LC-ωPBE-D3(BJ)/SMD//B3LYP-D4 run on SiH3-SiH3 silicon cluster model with its Si-Si bond oxidized by H2O2 in aqueous solution, 6 more waters included explicitly, 1 mol dm⁻³ etchant, oxidation proceeds stepwise (remark: this method missed its lab check) finished: effective activation Gibbs energy at 25 °C (maximum rise above the lowest preceding minimum, reactants included) = 152.8 kJ mol⁻¹, log10 of the per-bond transition state theory rate in s⁻¹ at 25 °C in 1 M etchant = -14.0
TASK on r2SCAN+rVV10 geometries run on 2H-WS2 (P63/mmc) substitutionally doped with technetium to 7.7×10²⁰ cm⁻³ (4.17% of the tungsten sites), bulk, supercell with neutral dopants, fixed undoped r2SCAN+rVV10 lattice, Wyckoff site symmetry mm2, spin-orbit coupling omitted (remark: not checked against measurements; another form is close in energy, and other methods may prefer it) finished: mean position of the second-lowest majority-spin-channel Tc-d state in the conduction band with respect to the valence-band top = 2.04 eV, bottom of the second-lowest majority-spin Tc d level in the conduction band above the valence band edge = 1.86 eV, upper band edge of the 2nd-lowest Tc d level (majority spin) in the CB above the VB edge = 2.27 eV, filling of the second-lowest majority-channel Tc d resonance in the conduction band = 0.0 %, on-site Tc contribution to the second-lowest majority-channel Tc d state in the conduction band = 40 %
ωB97X-D3(BJ) run on gas-phase ligand exchange Ti(N(CH3)2)2Cl2 + Si2H6 → TiH(N(CH3)2)2Cl + SiH3SiH2Cl finished: internuclear separation of the reacting Ti–Cl bond in the first reactant = 2.23 angstrom, MBO(Ti–Cl) for the reacting bond in the first reactant = 1.03, q(Ti) (Hirshfeld, reactant 1) = 0.45 e, Si–H bond length (reacting bond, second reactant) = 1.49 angstrom, Si-H Mayer BO (reacting bond, reactant 2) = 0.95, Hirshfeld charge of the reacting Si atom in the second reactant = 0.2 e
r2SCAN+rVV10//rev-vdW-DF2 run on atomic I adsorbed on Al-terminated γ-TiAl(110) precovered with 7.3 I per nm², surface cell area 1.37 nm² (remark: the same calculation in rev-vdW-DF2 missed its lab check on clean surfaces; the surface itself rearranges; the layer has a lower arrangement that the search missed; the search may have missed a lower arrangement of the layer; may include a further rebuilding of the surface; the slab's lower magnetic state isn't used) finished: adsorbate binding energy (negative = attractive) = -2.24 eV
r²SCAN run on rhodium interstitial in amorphous La2Si2O7, charge state q = +1, lowest-energy site per supercell, averaged over supercells (remark: this method missed its lab check; a learned potential made the glass) finished: separation of the rhodium atom from its closest neighbor = 2.05 angstrom
BEEF-vdW on rev-vdW-DF2 geometries run on uncoated rutile-phase TiO2(110), ordered monolayer of the carboxylic acid C12H24O2 (R-COOH → RCOO* + H*, R = undecyl, H* on a surface anion), surface density 2.61 molecules per nm², 1 in each cell (remark: this kind of calculation missed its lab check; sensitive to the slab's thickness; such changes were mostly too negative) finished: WF shift vs. uncoated substrate (flat-band vacuum-level step) = -1.38 eV
transition-state theory with Eckart tunneling on PW6B95-D3(BJ)//ωB97X-D3(BJ) run on the gas-phase protolysis MoO2Br2 + CH3SH → MoO2(CH3S)Br + HBr (remark: the same calculation in ωB97M-V missed its lab check on rates) finished: log₁₀ of the rate coefficient in cm³ molecule⁻¹ s⁻¹ at 100 °C in the high-pressure limit = -22.8, log₁₀ of the rate coefficient in cm³ molecule⁻¹ s⁻¹ at 200 °C in the high-pressure limit = -21.0, log₁₀ of the rate coefficient in cm³ molecule⁻¹ s⁻¹ at 300 °C in the high-pressure limit = -19.9, log₁₀ of the rate coefficient in cm³ molecule⁻¹ s⁻¹ at 400 °C in the high-pressure limit = -19.0
rev-vdW-DF2//r2SCAN+rVV10 run on bare NiO(100), reaction Ni* + 2 HCl(g) + 2 NH3(g) → Ni vacancy holding 2 H + NiCl2(NH3)2(g) at a top Ni atom (originally bonded to 5 O), 1.38 nm² cell (remark: not checked against measurements; another spin state is close in energy) finished: overall ΔE per removed atom = -2.42 eV
ωB97M-V//ωB97X-D3(BJ) run on gas-phase ion-pair formation e⁻ + SnH2(NMe2)2 → SnH2(NMe2)⁻ + NMe2⁺ (rearranged) + e⁻ (remark: not checked against measurements) finished: reaction threshold energy from thermochemistry at 0 K = 6.33 eV
rev-vdW-DF2 run on SiH2I adsorbed on Si-terminated NbSi2(10-12) precovered with 6.5 Br per nm², 1.53 nm² cell (remark: this method missed its lab check on clean surfaces; the surface itself rearranges; the layer rearranges into a higher form than its reference, and a lower one may exist) finished: formation energy referenced to gas-phase SiH4, HI and H2 = -0.60 eV
PBEsol with a finer k-mesh on r2SCAN+rVV10 geometries run on a shorted capacitor of polar (Pca21) Hf0.5Zr0.5O2 (001) between O-ended IrO2(100) electrodes, 8 cation planes thick, ordered alloy, rutile IrO2 strained to fit the film, abrupt single-domain model, polarization counted from cubic fluorite, with 1/2 O removed and 1/2 F added for each outermost cation at its top interface, at the top electrode (remark: the same calculation in r2SCAN+rVV10 missed its lab check; an electrode reconstructed; includes any change in the interface's bonding) finished: ferroelectric modulation of the electron barrier height (polarisation away from minus towards the electrode) = 0.80 eV
PBEsol (partly with r2SCAN force constants) + T-matrix and Boltzmann transport run on wurtzite GaN (P63mc), Pb-for-Ga substitution, defects of charge -1 at 1×10²⁰ cm⁻³, no scattering by free electrons or holes, mean over crystal directions (remark: the same calculation in r2SCAN missed its lab check on dopants that give free carriers; the defect's scattering is probably a little low) finished: reduction in lattice thermal conductivity at 300 K = 68 %, extra thermal resistivity at T = 300 K = 9.4 m K/kW